According to SevenNet-0 (machine-learned potential), TiSiO4 (Cmmm) has a compression modulus of 240 GPa.
At the rigid-ion Morse (force field) level, Ca2ZnCoSi4O12 (C2) shows a compression modulus of 104 GPa.